Computed values

trigonal CsNaNpF6 (space group P-31c, no. 163) by r²SCAN -> magnetization 0.17 T
orthorhombic CrNiPd14 (space group Amm2, no. 38) by r²SCAN -> magnetization 0.065 T, spin polarization at EF -73 %
CuV2S4 (space group F-43m) by r²SCAN -> magnetization 0.29 T
tetragonal Ce2MgSi2 (space group P4/mbm, no. 127) by r²SCAN -> magnetization 0.095 T, spin polarization at EF 16 %
AmMo2Si2C (space group P4/mmm) by r²SCAN -> magnetization 0.76 T, spin polarization at EF 12 %
Y6PuO12 (space group R-3) by r²SCAN -> magnetization 0.088 T
tetragonal Cs3CoF5 (space group I4/mcm, no. 140) by r2SCAN+U -> magnetization 0.17 T
monoclinic KMgCrSe3 (space group P21/m, no. 11) by r2SCAN+rVV10 -> magnetization 0.23 T